First-principles data

Al/Pd-terminated B20 PdAl(100) with a flat, clean surface, cut with its top layer 0.96 Å above the next (Al/Pd) layer, primitive surface cell by r2SCAN (remark: not checked against measurements; leaves out conduction by topological surface states) -> fraction of electrons reflected into another band 0.30
beta-Si$_3$N$_4$ (P6$_3$/m), Zn substituting for Si ($\mathrm{Zn_{Si}}$), N↑ − N↓ equivalent to 1 μB at q = +1 and 2 μB at q = 0 by DD-r²SCAN (remark: the spin is unsure; a lower electronic state was found; one vibration describes it poorly; from an extrapolated curve; such values missed their lab check) -> Huang Rhys factor (charge +1, from the geometry of charge 0) 15
a free-standing (101) film of 6 cation layers cut from tetragonal (P42/nmc) ZrO2, indexed on a 3.6 × 3.6 × 5.2 Å cell, bare, doped with 1 Al for Zr and 1 interstitial H per 45 Å² cell, dopants in the second cation layer by r²SCAN+rVV10 (remark: not checked against measurements) -> mean effective coordination number of Al 4.6, mean bond length of Al 1.852 Å, mean Bader charge of Al 2.50 e, shortest distance from Al to H 2.16 Å, mean change in the bond vectors far from the dopants 0.03 Å
Σ13 (320)[001] symmetric tilt grain boundary in diamond-cubic Si by PBEsol (remark: not checked against measurements) -> work of separation 2.52 J/m²
amorphous SiO$_2$ with 4.1×10¹⁴ OH/cm², bis(ethylcyclopentadienyl)ruthenium adsorbed on a full inhibitor layer of butyl(dimethylamino)dimethylsilane (bound by SiMe2(nBu)(NMe2) + H* → SiC6H15* + C2H7N; 2.1 per nm²), less one molecule per cell,, supercell area of 1.45 nm² by optB88-vdW//r²SCAN+rVV10 (remark: not checked against measurements; one patch of a glass that a learned potential made; the slab has a lower form) -> molecular adsorption energy (negative if bound) -1.40 eV
a-In–Ga–Zn–O with cation ratio In:Ga:Zn = 3:1:2, O atom (bonded to 2 In and 2 Zn; 3.52 Å from the defect) at an O vacancy holding one H (charge -1; as H on metal; the missing O was bonded to 3 In; nearest metals In at 1.5 Å, In at 2.2 Å, Ga at 2.5 Å, In at 2.7 Å and In at 3.5 Å) by LAK on r²SCAN geometries (remark: such values missed their lab check; a learned potential made the glass; it may ionize in a larger cell; metals trap two of the electrons, and in HSE06 such forms are almost never as stable as charge +1; includes a lasting rearrangement of the glass) -> quadrupole coupling C_Q of ¹⁷O 2.24 MHz
gas-phase reaction SiCl3(NEt2) → SiCl3 + NEt2 by a collision-limit estimate on ωB97M-V//PBE0-D3(BJ) (remark: not checked against measurements) -> log10 of an upper bound on the high-pressure rate constant in s⁻¹ (200 °C) -25.4, log10 of an upper bound on the high-pressure rate constant in s⁻¹ (300 °C) -17.5, log10 of an upper bound on the high-pressure rate constant in s⁻¹ (400 °C) -12.0
hydroxylated MgO(111) substrate with 13.1 × 10¹⁴ bridging OH groups/cm², Mo atom (in ClMoO2; bonded to 2 O and Cl, and to 3 O of the surface) of the adsorbed product of the step O-H* + MoO2Cl2 → O-MoO2Cl* + HCl, surface coverage 1.09 nm⁻² by HSE06 ΔSCF on r²SCAN+rVV10 geometries (remark: its lab check passed, but had no case like this; its calibration, in a metal, may not carry over; the product may have lower forms; less sure, as electrons probably drifted into a level that the hole pulls down; functionals disagree widely; less sure for a transition metal in a compound) -> core-level Mo 3d5/2 binding energy (from the vacuum level of the adsorbate-free surface, calibrated to one measured line) 235.60 eV
a free-standing (011) film of 8 cation layers cut from polar orthorhombic (Pca21) ZrO2, polar axis c, with 3 H2O taken up on each face per 38 Å² cell by r²SCAN+rVV10 (remark: not checked against measurements; sensitive to the arrangement of H; the k-mesh can miss a band edge) -> ionisation energy (polarization's positive face) 4.96 eV, ionisation energy (polarization's negative face) 7.02 eV, electron affinity (polarization's positive face) 1.96 eV, electron affinity (polarization's negative face) 4.02 eV, theoretical band gap (counting any surface states) 3.0 eV
reaction CpH* → (Cp)* + H* on Si-terminated PtSi(011) (axes b < a < c) by harmonic transition-state theory on r²SCAN+rVV10//rev-vdW-DF2 (remark: the same calculation in rev-vdW-DF2 missed its lab check on barriers; a much lower path may exist) -> log10 of the forward rate constant in s⁻¹ (200 °C) -1.7, log10 of the forward rate constant in s⁻¹ (300 °C) 1.0, log10 of the forward rate constant in s⁻¹ (400 °C) 2.9, log10 of the backward rate constant in s⁻¹ (300 °C, per site at unit coverages) 2.1, log10 of the reaction probability per collision from the gas (300 °C) 0.0
HF adsorbed on GaN(0001), F-terminated at θ = 3/4 with respect to top Ga, molecular adsorption, coverage 0.95 nm⁻² by HSE06-D3//r²SCAN+rVV10 (remark: not checked against measurements; partly dissociated, with a bond stretched by over 18%; the slab has an unscreened polarization field; a bond of the surface opens) -> adsorption energy (negative if bound) -1.16 eV
OH on Si$_{0.5}$Ge$_{0.5}$(100)-(2×1):Cl, one Cl on every dimer atom, molecular adsorption, coverage 0.82 nm⁻² by RPBE-D3//r²SCAN+rVV10 (remark: not checked against measurements; one random arrangement of the alloy; a bond of the surface opens) -> adsorption energy (negative if bound) -2.83 eV
low-density amorphous InGaZnO$_4$ (5.53 g/cm³), Ga atom (bonded to 4 O; 2.88 Å from the defect) at an O vacancy holding one H (charge +1; as H on metal; the missing O was bonded to 2 In and 1 Ga; nearest metals In at 2.1 Å, In at 2.2 Å, Ga at 2.9 Å, Zn at 3.8 Å and Zn at 4.1 Å) by r2SCAN (remark: not checked against measurements; a learned potential made the glass; without the cell's charged background, about 0.2 eV higher per unit of positive charge; with the core hole its sign may differ) -> initial-state Ga 1s binding-energy shift (relative to its element's mean in the defect-free film) 0.10 eV, initial-state Ga 1s binding-energy shift (relative to the same atom without the defect) -0.11 eV
SiO2 on the polar faces of 4H-SiC (model 3), Si atom (bonded to 3 O at 1.67 to 1.78 Å and 2 C at 1.95 to 2.09 Å; bonded to the added C; 1.2 Å into the amorphous SiO2 from the interface at the C face (000-1) of 4H-SiC) at interstitial C (charge -1; spin moment 1 μB; 0.4 Å into the amorphous SiO2 from the interface at the C face (000-1) of 4H-SiC) in a stack by HSE06 (remark: one small model of the interface; a lower structure may be missing) -> intrinsic-atomic-orbital (IAO) charge of Si (ground state) 1.47 e
F on O's site in amorphous Ga-Zn oxide (Ga:Zn = 5:1), at an O site originally bonded to Ga at 1.83 Å, Ga at 1.84 Å, Ga at 1.92 Å, Fermi level at the conduction band minimum, against ½F2 and ½O2 by r2SCAN (remark: a learned potential made the glass; not checked against measurements; one site in one model) -> formation energy (charge +1) 0.73 eV
clean W(110) surface, reaction Mo(NtBu)2(NMe2)2 → Mo(NtBu)(NMe2)2* + NtBu* (Mo(NtBu)2(NMe2)2 = bis(tert-butylimido)bis(dimethylamido)molybdenum) at a full inhibitor layer of ethanol (bound by EtOH → C2H5O* + ½ H2; 6.7 per nm²), supercell area of 1.48 nm² by optB88-vdW//r²SCAN+rVV10 (remark: not checked against measurements; a structure isn't fully relaxed; from a constrained structure, not a true saddle; its electronic state is in doubt; the inhibitors move aside, over an unknown barrier) -> transition-state energy (relative to the separated reactants) 6.58 eV, activation barrier (from the adsorbed state) 7.65 eV, shift of the transition-state energy by the inhibitor (inhibited less uninhibited surface, each at its best site) 11.08 eV
gas-phase electron–CH$_3$CHF collision process yielding the C$_2$H$_3$F⁺ fragment ion, a neutral H atom and 2 free electrons, parent molecule: 1-fluoroethyl radical by CCSD(T)//ωB97X-D3(BJ) (remark: not checked against measurements) -> thermochemical threshold energy at 0 K 11.80 eV
gas-phase reaction RuCp(dmpd) + H2 → RuCpH + Hdmpd, dmpd: 2,4-dimethylpentadienyl by transition-state theory on PBE0-D3(BJ) (remark: not checked against measurements; the saddle lies below the separated products; oxidative addition wasn't searched) -> log10 of the rate per molecule in s⁻¹ under 100 Pa of the co-reactant (200 °C) -18.2, log10 of the rate per molecule in s⁻¹ under 100 Pa of the co-reactant (300 °C) -13.0, log10 of the rate per molecule in s⁻¹ under 100 Pa of the co-reactant (400 °C) -9.4
yttrium-doped wurtzite Zn$_{0.67}$Mg$_{0.33}$O (8.33% of the cation sites) with 4.17% compensating cation vacancies, zero stress, one Zn$_{26}$Mg$_{16}$Y$_4$O$_{48}$ special quasirandom structure (SQS), single-domain by PBEsol (remark: not checked against measurements) -> elastic constant C11 176 GPa, elastic constant C12 103 GPa, elastic constant C13 95 GPa, elastic constant C33 157 GPa, elastic constant C44 38 GPa
monoclinic HfO$_2$ (P2$_1$/c), Ti-vacancy pair ($\mathrm{Ti_{Hf}}$–$\mathrm{v_{O}}$), charge 0, spin 1, on the O site with 3 Hf at a mean 2.08 Å, about C1 symmetry, nucleus: Ti with 6 O at 2.04 to 2.26 Å, part of the defect and with the most spin by DD-PBE0 on HSE06 geometries -> net spin on the atom (in its Voronoi cell) 1.276 electrons
copper cluster (n = 5) on a monolayer MoSe$_2$ support, most favorable lying-down configuration by r²SCAN+rVV10 -> shortest Cu-Cu distance within the cluster 2.34 Å, shortest distance to a surface Se atom 2.35 Å, net Bader charge on the cluster 0.43 e, net Hirshfeld spin moment on the cluster 0.6 μB, adhesion energy against the free cluster frozen in this shape (positive if bound) 3.04 eV
the aqueous cleavage of the Si-Ge bond of Si(OSiH3)3-GeH3 (a cluster model of SiGe under its native oxide) by water, 3 further explicit waters, in pure water, associative path by ωB97M-V/SMD//B3LYP-D4 (remark: this method missed its lab check) -> Gibbs energy of the reactant complex relative to the separated reactants (25 °C) 26.8 kJ/mol, Gibbs energy of the first transition state relative to the separated reactants (Si-O forms, 25 °C) 50.1 kJ/mol, Gibbs energy of the first intermediate relative to the separated reactants (adduct, 25 °C) 49.6 kJ/mol, Gibbs energy of the second transition state relative to the separated reactants (Si-Ge breaks and H transfer, 25 °C) 92.3 kJ/mol, Gibbs energy of the second intermediate relative to the separated reactants (with the bond broken and a new group on the center, 25 °C) 54.7 kJ/mol, Gibbs energy of the product complex relative to the separated reactants (25 °C) -85.4 kJ/mol
reaction Ir(MeCp)(cod)* + O* → Ir(cod)* + cyclo[C(CH3)(O)CHCHCHCH]* on Ir(211), cod: 1,5-cyclooctadiene by optB88-vdW//rev-vdW-DF2 (remark: this method puts whole depositions too far uphill) -> reaction energy (each species adsorbed separately) -0.72 eV
a Si vacancy near the interface of pseudomorphic Si0.75Ge0.25 on Si(001), 4.8 Å into the Si from interface 1, at a site bonded to 4 Si by HISS (remark: one site in one model; the same calculation in HSE06 missed its lab check) -> effective correlation energy U (charge +1) 0.29 eV, effective correlation energy U (charge 0) 0.42 eV, effective correlation energy U (charge -1) 0.32 eV